Calculations on SiH3SiHSiH3 on CoSi(100) with mixed Co/Si termination and an iPr-amd precoverage of 1.3 per nm² (1.56 nm² cell, iPr-amd: N,N'-diisopropylacetamidinate) with RPBE//rev-vdW-DF2 (remark: the same calculation in rev-vdW-DF2 missed its lab check on clean surfaces) yield a formation energy referenced to gas-phase SiH4 and H2 of -0.60 eV.

With DFT-r2SCAN, we obtain for interstitial Be diffusion in rhombohedral perovskite LaAlO3 (path: the lowest for long-range travel, charge +2) (remark: rough, as the host's stress is far from linear; a rival form or path lies close; not checked against measurements) a pressure derivative of the migration barrier, dE_m/dP of 2.1 Å3, a ∂Em/∂ε_biax in the (001) plane, tensile strain positive of -90 meV/%, a (∂Em/∂ε)_min over orientations, uniaxial stress along [100], tension positive of -220 meV/% and a max. dE_m/dε over orientations (uniaxial stress ∥ [100], tensile ε > 0) of 177 meV/%.

Calculations on the band of the O-H stretch of weakly hydrogen-bonded OH bonded to Si (the lower in wavenumber of 2 such; 2 modes per cell) at the reacting site before the step O-H* + SiMe3Cl → O-SiMe2Cl* + CH4 on hydroxylated (101) face of α-cristobalite SiO2 with 4.9 OH nm⁻² present as single silanols (cell area 1.6 nm²) with r2SCAN+rVV10 (remark: not checked against measurements) yield an infrared intensity I⊥ (per cell, field perpendicular to the surface plane) of 37 km/mol.

Calculations on a substitutional Sc impurity at the Ta site (Sc_Ta) in Ta4N3 (tantalum nitride) (I4/mmm) (B1-derived structure with ordered vacancies, energetically preferred inequivalent site) with DFT-r2SCAN yield a Sc Bader charge of 1.66 e, a local magnetic moment on Sc of 0 μB, a V_rel of 1.2 Å3 and a shortest scandium-nitrogen distance of 2.19 Å.

With DFT-HSE06, we obtain for Ga_Si near the Si3N4/GaN polar-face interfaces (5.0 Å into the amorphous Si3N4 from interface 2, the N face, (000-1), of GaN against Si3N4, at a site bonded to 4 N) (remark: one site in one model; shallow levels aren't counted) a stable charge state q at EF = EV (GaN) of 1 e and a stable charge state at the CBM of GaN of -1 e.

With r2SCAN with HSE06 band edges, we obtain for a substitutional Fe impurity at the In site (Fe_In) in InAl3P4 (indium aluminum phosphide) (P-43m) (chemically ordered alloy) (remark: such peaks were too low in GaN; this method missed its lab check on levels) an emission maximum assuming radiative hole capture by a center of charge -1 of 1.29 eV.

Calculations on the reaction Mo(PhEt)2* + O* → Mo(PhEt)* + cyclo[C(CH2CH3)(O)CHCHCHCHCH]* on Mo(321) precovered with 7.8 O per nm² (1.67 nm² cell, PhEt: ethylbenzene) with harmonic transition-state theory on rev-vdW-DF2 (remark: this method missed its lab check on clean surfaces' barriers; a pose with a barely broken bond is lower; an adsorbate's ring lies on the surface, and has nearly left its metal; an adsorbed state may be short-lived; the layer rearranges into a higher form than its reference, and a lower one may exist; the barrier may be far too high, as the path may not begin at the reactant's lowest pose; the path may rise further; the barrier may be too low, as DFT didn't follow the whole path; a lower path may have been missed; only an estimate, as no saddle converged; may be too fast, as any rise to the separated fragments isn't counted) yield a log10 of the forward reaction rate per site in s⁻¹ at unit coverages and 200 °C of -34.7, a log10 of the forward reaction rate per site in s⁻¹ at unit coverages and 300 °C of -26.7 and a log10 of the forward reaction rate per site in s⁻¹ at unit coverages and 400 °C of -21.1.

With r2SCAN+rVV10 + SOC, we obtain for Mn substituting for Pt in free-standing monolayer 1T-PtSe2 (remark: such values missed their lab check) a charge-state transition level (0/−1) referenced to the VBM of 1.30 eV, a charge-state transition level (0/−1) under the CBM of 0.09 eV, a vacuum-aligned ε(0/-1) of -4.45 eV, a charge-state transition level (−1/−2) referenced to the VBM of 2.14 eV, a charge-state transition level (−1/−2) under the CBM of -0.75 eV and a vacuum-aligned ε(-1/-2) of -3.61 eV.

Calculations on Pt(111) with adsorbed N(CH3)2 with rev-vdW-DF2 yield a d_min(N–Pt), adsorbate N to surface Pt of 2.12 Å, a longest C–H bond in the adsorbed species of 1.11 Å and an intra-adsorbate C–N bond length of 1.48 Å.

Calculations on Mg on Zr's site next to Ti on Zr's site in monoclinic ZrO2 (P21/c) (charge 0, atom: Ti with 7 O at 1.81 to 2.47 Å, part of the defect) with DFT-r2SCAN yield a ground-state q_Bader(Ti) of 2.30 e.

With ωB97M-V/C-PCM//B3LYP-D4 with no outer waters and a literature proton hydration energy, we obtain for the aqueous equilibrium [Y(HSO4)(H2O)8]²⁺ ⇌ [Y(SO4)(H2O)7]⁺ + H2O + H⁺ (ligand, in any protonation state: sulfate) (remark: the same calculation in ωB97M-V/SMD missed its lab check) an acid ionization constant (pK_a) at 25 °C of -8.7.

With PBEsol on HSE06 geometries, we obtain for Mg on Si's site next to interstitial C in 4H-SiC (P63mc) (4H polytype, charge +1, spin 1/2, on the quasi-cubic site of Si, about Cs symmetry, nucleus: C with 4 Si at 1.88 to 1.89 Å, 4.14 Å from the atom with the most spin) a ¹³C Fermi contact term a of 19.5 MHz, a dipolar part of the ¹³C hyperfine interaction, (A∥ − A_iso)/2 of 3.62 MHz and a net spin within the atom's Voronoi cell of 0.035 electrons.

With DFT-r2SCAN, we obtain for an O atom (bonded to 2 Ga and 1 Zn at 1.83 to 1.97 Å) in amorphous oxide of Ga and Zn in the atomic ratio 1:1 (quenched, defect-free, sample ID 7) (remark: such values missed their lab check; a learned potential made the glass) an electric quadrupole coupling constant C_Q of the O-17 nucleus of 5.77 MHz and an EFG asymmetry parameter η of 0.20.

With RPBE//rev-vdW-DF2, we obtain for the reaction MoCp2* → Mo(cyclo[CCHCHCHCH])(Cp)* + H* on Si-terminated hexagonal MoSi2(10-11) (remark: the surface itself rearranges; a lower path, on which other bonds change too, may exist; a much lower path may exist) an ETS − EIS, with the adsorbed reactant as initial state of 1.29 eV.

Calculations on a Zn atom (neighbours O at 1.97, 1.97, 1.98 and 2.11 Å; nearest metal Ga at 2.95 Å) in amorphous phase of In-Ga-Zn-O with 2:1:3 cation stoichiometry (quenched, defect-free, sample ID 3) with HSE06 ΔSCF on r2SCAN geometries (remark: not checked against measurements; a learned potential made the glass) yield a zinc 2p core-level binding energy minus its mean value in the film without defects of -0.06 eV.

With ωB97M-V/SMD//B3LYP-D4, we obtain for the Ge(GeH3)(SiH3)2-H + CH3CO3H reaction in water (Ge-H bond oxidation, SiGe cluster model) (oxidation by a one-step mechanism, 1 mol dm⁻³ etchant, 3 explicit water molecules added) (remark: this method missed its lab check; probably too high, as this functional overestimates saddles with a long O-O bond) an electronic energy of the transition state relative to the separated reactants (Ge-O forms, H-O forms, Ge-H breaks and O-O breaks) of 75.4 kJ/mol.